1. orthorhombic Al3 Ga2 Pd3 Si1 (space group Imm2): DFT-r2SCAN computed band gap 0.00 eV
2. PbTeO3 (space group P41): G0W0 with spin-orbit coupling computed band gap 4.04 eV
3. rhombohedral sodium chlorate (space group R3m): DFT-HSE06 computed band gap 6.54 eV
4. orthorhombic C1 N4 O1 Rb2 (space group Fmm2): DFT-HSE06 computed band gap 5.88 eV